Formula; Case; Theory; Remark; Solution energy (taking up wurtzite BeO and giving off monoclinic HfO2) [eV per Be]; Doping-induced change in vacuum-level offset (absolute value) [eV]
a free-standing (101) film of 6 cation layers cut from tetragonal (P42/nmc) HfO2; indexed on a 3.6 × 3.6 × 5.2 Å cell, bare, doped with 1 Be for Hf and 1 O vacancy per 45 Å² cell, dopants in the middle layers; r²SCAN on r²SCAN+rVV10 geometries; "not checked against measurements; the doped film is only metastable"; 2.957; 0.38